## Sc4Zn3Ga (R-3m)
DFT (r2SCAN) results
theoretical density: 5.003 g/cm³
mean nearest-neighbour (NN) spacing: 2.859 Å
lattice parameter a: 4.710 Å
c lattice constant: 23.09 Å
average Ga-site bond length (14 nearest neighbors): 3.090 Å